Computed values

An O atom (bonded to 2 In, 1 Ga and 1 Zn at 1.93 to 2.28 Å) in a-In–Ga–Zn–O with cation ratio In:Ga:Zn = 2:1:1 (defect-free, quenched sample 4) was studied in r²SCAN with semicore states (remark: such values missed their lab check; a learned potential made the glass), where its oxygen-17 quadrupolar coupling C_Q equals 2.54 MHz.

Within LAK on r²SCAN geometries, an O atom (bonded to 1 In, 1 Ga and 1 Zn; 2.52 Å from the defect) at an O vacancy (charge 0; the missing O was bonded to 2 In, 1 Ga and 1 Zn; nearest metals In at 1.7 Å, Zn at 1.9 Å, In at 2.5 Å, Ga at 2.6 Å and Zn at 3.5 Å) in a-In–Ga–Zn–O with cation ratio In:Ga:Zn = 4:2:3 (remark: such values missed their lab check; a learned potential made the glass; it may ionize in a larger cell) is found to have an oxygen-17 quadrupolar coupling C_Q of 3.41 MHz.

Within HSE06 on r²SCAN geometries, an O atom (bonded to 1 Ga and 2 Zn; 3.85 Å from the defect) at interstitial H (charge +1; as a hydroxyl; nearest metals In at 2.3 Å, Zn at 2.4 Å, Zn at 2.4 Å, Ga at 2.7 Å and In at 2.8 Å) in amorphous InGaZnO4 (cooled at 3 K/ps) (remark: such values missed their lab check; a learned potential made the glass; includes a lasting rearrangement of the glass; the sign means little, as η is near 1) is found to have an oxygen-17 quadrupolar coupling C_Q of 4.59 MHz.

Within HSE06 on r²SCAN geometries, an O atom (bonded to 4 In; 3.28 Å from the defect) at an O vacancy (charge 0; the missing O was bonded to 3 In; nearest metals In at 1.5 Å, In at 1.9 Å, In at 2.6 Å, In at 3.0 Å and In at 3.5 Å) in a-In–Ga–Zn–O with cation ratio In:Ga:Zn = 10:1:1 (remark: such values missed their lab check; a learned potential made the glass) is found to have an oxygen-17 quadrupolar coupling C_Q of 3.32 MHz.

An O atom (bonded to 3 In and 1 Zn; 3.17 Å from the defect) at an O vacancy holding one H (charge +1; as H on metal; the missing O was bonded to 4 In; nearest metals In at 2.1 Å, In at 2.3 Å, In at 2.3 Å, In at 2.5 Å and Ga at 3.5 Å) in a-In–Ga–Zn–O with cation ratio In:Ga:Zn = 3:1:2 was studied in DFT-r2SCAN (remark: such values missed their lab check; a learned potential made the glass), where its oxygen-17 quadrupolar coupling C_Q equals -1.94 MHz and its quadrupolar asymmetry parameter η_Q equals 0.61.

An O atom (bonded to 3 Ga; 3.08 Å from the defect) at an O vacancy holding one H (charge +1; as H on metal; the missing O was bonded to 3 Ga; nearest metals Ga at 1.7 Å, Ga at 2.5 Å, Ga at 2.6 Å, Ga at 3.6 Å and Ga at 3.6 Å) in amorphous form of Ga2O3 was studied in LAK on r²SCAN geometries (remark: such values missed their lab check; a learned potential made the glass; includes a lasting rearrangement of the glass), where its oxygen-17 quadrupolar coupling C_Q equals 3.19 MHz.

Within LAK on r²SCAN geometries, an O atom (bonded to 1 In and 2 Ga at 1.85 to 2.14 Å) (the lower in coupling of 2 such) in a-In–Ga–Zn–O with cation ratio In:Ga:Zn = 1:3:2 (defect-free, quenched sample 7) (remark: such values missed their lab check; a learned potential made the glass) is found to have an oxygen-17 quadrupolar coupling C_Q of 3.22 MHz.

An O atom (bonded to 2 In, 1 Ga and 1 Zn at 1.93 to 2.30 Å) in amorphous In-Ga-Zn oxide (In:Ga:Zn = 1:1:2) (defect-free, quenched sample 5) was studied in HSE06 on r²SCAN geometries (remark: such values missed their lab check; a learned potential made the glass), where its oxygen-17 quadrupolar coupling C_Q equals -2.20 MHz.